Formula & Case & Method & Remark & Mean energy of the second-lowest majority-spin V d level in the conduction band (above the valence band edge) [eV] & Bottom of the second-lowest majority-spin V d level in the conduction band (above the valence band edge) [eV] & Top of the second-lowest majority-spin V d level in the conduction band (above the valence band edge) [eV] & Filling of the second-lowest majority-spin V d level in the conduction band [%] & Share on V of the second-lowest majority-spin V d level in the conduction band [%] \\
\hline
β-Ga$_2$O$_3$:V (C2/m) with [V] = 3.2×10²¹ cm⁻³ (8.33% of the Ga sites) & r2SCAN cell dimensions of the dopant-free crystal, periodic neutral dopants on 6-coordinate sites with O ligands, spin-orbit effects excluded & r²SCAN & not checked against measurements & 5.73 & 5.05 & 6.52 & 0.0 & 60 \\